Computed values

According to r2SCAN, Sn<sub>In</sub> (site 1 of 2) in tetragonal Al<sub>2</sub>GaIn<sub>3</sub>Sb<sub>6</sub> [P-4m2] (1 out of 6) (remark: doubtful) has a substitutional energy of 1.1 eV.

According to optB88-vdW, the orthorhombic ZnMgO<sub>2</sub>(010) surface [Pmc2<sub>1</sub>] (5.6 Å thick film) has a VBM depth below vacuum of 5.3 eV.

According to r2SCAN, the orthorhombic Al<sub>6</sub>NiCoRu<sub>4</sub>(010) surface [Cmmm] (12.4 Å thick film) (remark: doubtful) has a work function of 4.8 eV.

According to PET-OMat-S (machine-learned potential), hexagonal Na<sub>3</sub>I<sub>2</sub>Br [P-6m2] has a minimum optical phonon frequency ω<sub>min</sub> at the Γ point (imaginary modes negative) of 27.11 cm⁻¹.